{"formula": "Zn3CdMgTe5", "sg": "Imm2, No. 44", "xc": "PET-MAD-S 1.6 (machine-learned potential)", "Hill-averaged shear modulus G_H [GPa]": 19.24, "Young's modulus E in the Hill approximation [GPa]": 50.12, "Voigt-Reuss-Hill Poisson ratio ν_VRH": 0.303, "longitudinal acoustic velocity (polycrystalline average) [km s⁻¹]": 3.602, "isotropic aggregate V_S [km s⁻¹]": 1.916, "Debye characteristic temperature from elastic data [K]": 203.4}
{"formula": "HfZnCu2Se4", "sg": "I-4, No. 82", "xc": "PET-OMAD-S (machine-learned potential)", "Hill-averaged shear modulus G_H [GPa]": 16.01, "Young's modulus E in the Hill approximation [GPa]": 44.53, "elastic stiffness c11 [GPa]": 81.28, "elastic stiffness c12 [GPa]": 60.46, "elastic stiffness c13 [GPa]": 60.95, "elastic stiffness c33 [GPa]": 83.24}
{"formula": "AgLu2C", "sg": "R-3m, No. 166", "xc": "MACE-MPA-0 (machine-learned potential)", "Hill-averaged shear modulus G_H [GPa]": 36.14, "Young's modulus E in the Hill approximation [GPa]": 93.66, "elastic stiffness c11 [GPa]": 151.9, "elastic stiffness c12 [GPa]": 62.41, "elastic stiffness c13 [GPa]": 49.20, "elastic stiffness c33 [GPa]": 90.34}
{"formula": "Al3Ga2P2Sb3", "sg": "R3m, No. 160", "xc": "PET-OMAD-S (machine-learned potential)", "Hill-averaged shear modulus G_H [GPa]": 30.23, "Young's modulus E in the Hill approximation [GPa]": 77.65, "elastic stiffness c11 [GPa]": 105.1, "elastic stiffness c12 [GPa]": 40.37, "elastic stiffness c13 [GPa]": 32.59, "elastic stiffness c33 [GPa]": 119.3}
{"formula": "HfZrRu2As2", "sg": "P-4m2", "xc": "PET-OMAD-S (machine-learned potential)", "Hill-averaged shear modulus G_H [GPa]": 27.60, "Young's modulus E in the Hill approximation [GPa]": 78.24, "elastic stiffness c11 [GPa]": 196.2, "elastic stiffness c12 [GPa]": 134.9, "elastic stiffness c13 [GPa]": 142.8, "elastic stiffness c33 [GPa]": 191.3}
{"formula": "TlHg2LiSe2O2", "sg": "C2, No. 5", "xc": "MACE-MPA-0 (machine-learned potential)", "Hill-averaged shear modulus G_H [GPa]": 15.44, "Young's modulus E in the Hill approximation [GPa]": 41.96, "Voigt-Reuss-Hill Poisson ratio ν_VRH": 0.358, "longitudinal acoustic velocity (polycrystalline average) [km s⁻¹]": 3.024, "isotropic aggregate V_S [km s⁻¹]": 1.420, "Debye characteristic temperature from elastic data [K]": 170.5}
{"formula": "TiSi2C3", "sg": "Pmm2, No. 25", "xc": "DFT-PBEsol", "Hill-averaged shear modulus G_H [GPa]": 87.56, "Young's modulus E in the Hill approximation [GPa]": 229.1, "Voigt-Reuss-Hill Poisson ratio ν_VRH": 0.308, "longitudinal acoustic velocity (polycrystalline average) [km s⁻¹]": 9.546, "isotropic aggregate V_S [km s⁻¹]": 5.028}
{"formula": "Rb2Sb2SSe3", "sg": "P1, No. 1", "xc": "PET-OMAD-S (machine-learned potential)", "Hill-averaged shear modulus G_H [GPa]": 6.68, "Young's modulus E in the Hill approximation [GPa]": 17.25, "Voigt-Reuss-Hill Poisson ratio ν_VRH": 0.292, "longitudinal acoustic velocity (polycrystalline average) [km s⁻¹]": 2.356, "isotropic aggregate V_S [km s⁻¹]": 1.278, "Debye characteristic temperature from elastic data [K]": 130.2}
{"formula": "Zn2GeSiN4", "sg": "I-4, No. 82", "xc": "DFT-PBEsol", "Hill-averaged shear modulus G_H [GPa]": 108.2, "Young's modulus E in the Hill approximation [GPa]": 274.1, "elastic stiffness c11 [GPa]": 286.7, "elastic stiffness c12 [GPa]": 143.6, "elastic stiffness c13 [GPa]": 156.9}
{"formula": "half-Heusler RhHfAs", "xc": "PET-OMAD-S+D3(BJ) (machine-learned potential)", "Hill-averaged shear modulus G_H [GPa]": 59.41, "Young's modulus E in the Hill approximation [GPa]": 160.2, "elastic stiffness c11 [GPa]": 233.7, "elastic stiffness c12 [GPa]": 146.5, "elastic stiffness c44 [GPa]": 73.06, "Voigt-Reuss-Hill Poisson ratio ν_VRH": 0.348}
{"formula": "ordered SnSe1.75S0.25", "sg": "R3m, No. 160", "xc": "MACE-MPA-0 (machine-learned potential)", "Hill-averaged shear modulus G_H [GPa]": 19.50, "Young's modulus E in the Hill approximation [GPa]": 49.15, "maximum phonon frequency at Γ (simulation cell) [cm^-1]": 247.9, "enthalpy of mixing ΔH_mix from the Fd-3m end members SnS2 and SnSe2 [meV/atom]": 2.560, "Voigt-Reuss-Hill Poisson ratio ν_VRH": 0.260, "longitudinal acoustic velocity (polycrystalline average) [km s⁻¹]": 3.355}
{"formula": "HgAg2SiSeTe3", "sg": "Cm, No. 8", "xc": "DFT (LDA)", "Hill-averaged shear modulus G_H [GPa]": 15.30, "Young's modulus E in the Hill approximation [GPa]": 41.55, "Voigt-Reuss-Hill Poisson ratio ν_VRH": 0.358, "longitudinal acoustic velocity (polycrystalline average) [km s⁻¹]": 3.242, "isotropic aggregate V_S [km s⁻¹]": 1.525, "Debye characteristic temperature from elastic data [K]": 167.1}
{"formula": "BiIn2Au2Sb", "sg": "P-4m2, No. 115", "xc": "PET-OMat-S (machine-learned potential)", "Hill-averaged shear modulus G_H [GPa]": 7.80, "Young's modulus E in the Hill approximation [GPa]": 22.43, "elastic stiffness c11 [GPa]": 75.31, "elastic stiffness c12 [GPa]": 62.17, "elastic stiffness c13 [GPa]": 51.16, "elastic stiffness c33 [GPa]": 73.04}
{"formula": "BiMgCaSrSb", "sg": "Cmc2_1, No. 36", "xc": "DFT-PBEsol", "Hill-averaged shear modulus G_H [GPa]": 23.96, "Young's modulus E in the Hill approximation [GPa]": 58.69, "Voigt-Reuss-Hill Poisson ratio ν_VRH": 0.225, "longitudinal acoustic velocity (polycrystalline average) [km s⁻¹]": 3.622, "isotropic aggregate V_S [km s⁻¹]": 2.158}
{"formula": "Rh2Ru7", "sg": "P-31m, No. 162", "xc": "MACE-MPA-0 (machine-learned potential)", "Hill-averaged shear modulus G_H [GPa]": 200.9, "Young's modulus E in the Hill approximation [GPa]": 498.9, "elastic stiffness c11 [GPa]": 628.0, "elastic stiffness c12 [GPa]": 192.5, "elastic stiffness c13 [GPa]": 150.9, "elastic stiffness c33 [GPa]": 650.9}
{"formula": "KB2AsO6", "sg": "R-3, No. 148", "xc": "SevenNet-l3i5 (machine-learned potential)", "Hill-averaged shear modulus G_H [GPa]": 40.52, "Young's modulus E in the Hill approximation [GPa]": 100.8, "elastic stiffness c11 [GPa]": 221.9, "elastic stiffness c12 [GPa]": 39.70, "elastic stiffness c13 [GPa]": 34.39, "elastic stiffness c33 [GPa]": 55.68}
{"formula": "Li2Na2SSe", "sg": "P4mm, No. 99", "xc": "PET-OMat-S (machine-learned potential)", "Hill-averaged shear modulus G_H [GPa]": 22.67, "Young's modulus E in the Hill approximation [GPa]": 55.09, "elastic stiffness c11 [GPa]": 71.11, "elastic stiffness c12 [GPa]": 6.06, "elastic stiffness c13 [GPa]": 19.01, "elastic stiffness c33 [GPa]": 59.47}
{"formula": "Cs3RbCu2As2", "sg": "Pm", "xc": "PET-OMAD-S (machine-learned potential)", "Hill-averaged shear modulus G_H [GPa]": 6.45, "Young's modulus E in the Hill approximation [GPa]": 17.23, "Voigt-Reuss-Hill Poisson ratio ν_VRH": 0.335, "longitudinal acoustic velocity (polycrystalline average) [km s⁻¹]": 2.318, "isotropic aggregate V_S [km s⁻¹]": 1.154, "Debye characteristic temperature from elastic data [K]": 120.7}
{"formula": "AgLiB2O4", "sg": "I-4, No. 82", "xc": "DFT-PBEsol", "Hill-averaged shear modulus G_H [GPa]": 75.48, "Young's modulus E in the Hill approximation [GPa]": 199.1, "elastic stiffness c11 [GPa]": 303.1, "elastic stiffness c12 [GPa]": 105.8, "elastic stiffness c13 [GPa]": 144.2}
{"formula": "SnPbSeTe", "sg": "R3m, No. 160", "xc": "DFT-PBEsol", "Hill-averaged shear modulus G_H [GPa]": 29.89, "Young's modulus E in the Hill approximation [GPa]": 74.72, "elastic stiffness c11 [GPa]": 88.16, "elastic stiffness c12 [GPa]": 23.46, "elastic stiffness c13 [GPa]": 38.28, "elastic stiffness c33 [GPa]": 71.42}
{"formula": "VWTa2P4", "sg": "P-6m2, No. 187", "xc": "SevenNet-l3i5 (machine-learned potential)", "Hill-averaged shear modulus G_H [GPa]": 104.8, "Young's modulus E in the Hill approximation [GPa]": 271.9, "elastic stiffness c11 [GPa]": 293.8, "elastic stiffness c12 [GPa]": 134.4, "elastic stiffness c13 [GPa]": 194.5, "elastic stiffness c33 [GPa]": 478.1}
{"formula": "NaAlSiSe4", "sg": "I-4", "xc": "PET-OMat-S (machine-learned potential)", "Hill-averaged shear modulus G_H [GPa]": 10.51, "Young's modulus E in the Hill approximation [GPa]": 27.12, "elastic stiffness c11 [GPa]": 42.10, "elastic stiffness c12 [GPa]": 9.68, "elastic stiffness c13 [GPa]": 17.40, "elastic stiffness c33 [GPa]": 24.16}
{"formula": "ZnSb2Se", "sg": "R3m, No. 160", "xc": "PET-OMAD-S+D3(BJ) (machine-learned potential)", "Hill-averaged shear modulus G_H [GPa]": 20.08, "Young's modulus E in the Hill approximation [GPa]": 52.45, "elastic stiffness c11 [GPa]": 80.85, "elastic stiffness c12 [GPa]": 32.47, "elastic stiffness c13 [GPa]": 27.13, "elastic stiffness c33 [GPa]": 72.08}
{"formula": "Al4ZnCdO8", "sg": "R3m, No. 160", "xc": "DFT-PBEsol", "Hill-averaged shear modulus G_H [GPa]": 71.73, "Young's modulus E in the Hill approximation [GPa]": 191.0, "elastic stiffness c11 [GPa]": 303.7, "elastic stiffness c12 [GPa]": 125.2, "elastic stiffness c13 [GPa]": 128.0}
{"formula": "Cu2LiAu", "sg": "P4/mmm, No. 123", "xc": "PET-OMAD-S (machine-learned potential)", "Hill-averaged shear modulus G_H [GPa]": 45.77, "Young's modulus E in the Hill approximation [GPa]": 120.8, "elastic stiffness c11 [GPa]": 140.5, "elastic stiffness c12 [GPa]": 94.27, "elastic stiffness c13 [GPa]": 91.25, "elastic stiffness c33 [GPa]": 172.5}
{"formula": "BiAg5F8", "sg": "C2/m, No. 12", "xc": "DFT-PBEsol", "Hill-averaged shear modulus G_H [GPa]": 5.75, "Young's modulus E in the Hill approximation [GPa]": 16.33, "Voigt-Reuss-Hill Poisson ratio ν_VRH": 0.421, "longitudinal acoustic velocity (polycrystalline average) [km s⁻¹]": 2.515, "isotropic aggregate V_S [km s⁻¹]": 0.930}
{"formula": "SnMgPb2Te4", "sg": "P4mm, No. 99", "xc": "DFT-PBEsol", "Hill-averaged shear modulus G_H [GPa]": 26.65, "Young's modulus E in the Hill approximation [GPa]": 66.92, "elastic stiffness c11 [GPa]": 79.96, "elastic stiffness c12 [GPa]": 47.38, "elastic stiffness c13 [GPa]": 8.38, "elastic stiffness c33 [GPa]": 122.3}
{"formula": "CsSeO4", "sg": "P-1", "xc": "DFT-r2SCAN", "Hill-averaged shear modulus G_H [GPa]": 8.14, "Young's modulus E in the Hill approximation [GPa]": 20.62, "Voigt-Reuss-Hill Poisson ratio ν_VRH": 0.266, "longitudinal acoustic velocity (polycrystalline average) [km s⁻¹]": 2.572, "isotropic aggregate V_S [km s⁻¹]": 1.452}
{"formula": "Ba2K2AsP", "sg": "P-4m2, No. 115", "xc": "DFT-PBEsol", "Hill-averaged shear modulus G_H [GPa]": 11.88, "Young's modulus E in the Hill approximation [GPa]": 30.80, "elastic stiffness c11 [GPa]": 40.22, "elastic stiffness c12 [GPa]": 21.37, "elastic stiffness c13 [GPa]": 14.02}
{"formula": "InScYN3", "sg": "P3m1, No. 156", "xc": "SG4", "Hill-averaged shear modulus G_H [GPa]": 107.8, "Young's modulus E in the Hill approximation [GPa]": 271.0, "elastic stiffness c11 [GPa]": 356.3, "elastic stiffness c12 [GPa]": 112.2, "elastic stiffness c13 [GPa]": 98.77}
{"formula": "zircon-type ScVO4", "sg": "I41/amd", "xc": "PET-OMAD-S (machine-learned potential)", "Hill-averaged shear modulus G_H [GPa]": 43.62, "Young's modulus E in the Hill approximation [GPa]": 119.5, "elastic stiffness c11 [GPa]": 256.7, "elastic stiffness c12 [GPa]": 77.53, "elastic stiffness c13 [GPa]": 103.0, "elastic stiffness c33 [GPa]": 300.4}
{"formula": "V2TiBaO8", "sg": "P-3m1, No. 164", "xc": "DFT-PBEsol", "Hill-averaged shear modulus G_H [GPa]": 33.60, "Young's modulus E in the Hill approximation [GPa]": 87.90, "elastic stiffness c11 [GPa]": 149.9, "elastic stiffness c12 [GPa]": 76.88, "elastic stiffness c13 [GPa]": 39.81}